Simulation summary

Cd2Hg2STe3 (space group Cm) / PET-OMAD-S (machine-learned potential) / formation energy from the elements -0.26 eV per atom
LaCoBC (space group Cc) / r²SCAN / formation energy from the elements -0.31 eV per atom
RhBiS2 (space group R-3m) / PBEsol / formation energy from the elements -0.44 eV per atom
Cr3Pt3Au2 (space group Cmmm) / HSE06 (remark: not the ground state) / formation energy from the elements -0.22 eV per atom
Ni4Au3 (space group I4/mmm) / PBEsol / formation energy from the elements 0.09 eV per atom
Pb2SnMgTeS3 (space group P-1) / PBEsol / formation energy from the elements -0.61 eV per atom
Pd8Zn2As (space group Immm) / SG4 (remark: doubtful: it includes the strain energy of another functional's geometry) / formation energy from the elements -0.34 eV per atom
Sr2AlTe4 (space group P2_1/m) / PET-OMAD-S (machine-learned potential) / formation energy from the elements -1.10 eV per atom
Cd2ZnSeTe2 (space group Cm) / LDA (remark: doubtful: it includes the strain energy of another functional's geometry) / formation energy from the elements -0.34 eV per atom
Mg5Sc4 (space group I4/mmm) / MACE-MPA-0 (machine-learned potential) / formation energy from the elements -0.02 eV per atom
RbScGeCl6 (space group P312) / PBEsol / formation energy from the elements -1.75 eV per atom
MgZr2Ir3 (space group P4/mmm) / r2SCAN+SOC / formation energy from the elements -0.80 eV per atom
LaAgSeSO8 (space group P3m1) / PBEsol / formation energy from the elements -1.55 eV per atom
Ta3Ni2 (space group I4/mmm) / r²SCAN / formation energy from the elements -0.16 eV per atom
InBP2 (space group R3m) / PBEsol / formation energy from the elements 0.12 eV per atom
AuCu5 (space group P-62m) / PET-MAD-S 1.6 (machine-learned potential) / formation energy from the elements 0.00 eV per atom
BaSrHf2O6 (space group Pm) / HSE06 / formation energy from the elements -3.35 eV per atom
TiMnGaC (space group P63mc) / PBEsol / formation energy from the elements -0.52 eV per atom
Rb2MgCrH6 (space group P-3m1) / LAK / formation energy from the elements -0.27 eV per atom
LaFeCN (space group P4/nmm) / r²SCAN / formation energy from the elements -0.52 eV per atom
Y3InO (space group P63/mmc) / LDA (remark: doubtful: it includes the strain energy of another functional's geometry) / formation energy from the elements -1.58 eV per atom
CrMn2Ni (space group P4/mmm) / r²SCAN (remark: doubtful: it includes the strain energy of another functional's geometry) / formation energy from the elements -0.05 eV per atom
ScCoH3 (space group Cmcm) / PET-OMat-S (machine-learned potential) / formation energy from the elements -0.47 eV per atom
LiCu4Zn4 (space group I4/mmm) / r2SCAN+SOC / formation energy from the elements -0.10 eV per atom
Fe3CoNi6 (space group P21/m) / PET-OMat-S (machine-learned potential) / formation energy from the elements -0.05 eV per atom
CsLiCu2Br4 (space group I222) / r2SCAN+D3(BJ) (remark: doubtful: it includes the strain energy of another functional's geometry) / formation energy from the elements -1.21 eV per atom
ScOsGe (space group P-62m) / r²SCAN / formation energy from the elements -0.71 eV per atom
Cd3SnPb2As3Sb3 (space group Cm) / rev-vdW-DF2 (remark: doubtful: it includes the strain energy of another functional's geometry) / formation energy from the elements 0.06 eV per atom
Cd3SnTe4 (space group Pm-3m) / HSE06 (remark: doubtful: it includes the strain energy of another functional's geometry) / formation energy from the elements -0.36 eV per atom
MgLaSn (space group I4/mmm) / r2SCAN+SOC / formation energy from the elements -0.71 eV per atom
Ba2MnB2O6 (space group C2/m) / r²SCAN (remark: not the ground state) / formation energy from the elements -2.81 eV per atom
HfZr2Rh3 (space group Immm) / PET-OMAD-S (machine-learned potential) / formation energy from the elements -0.85 eV per atom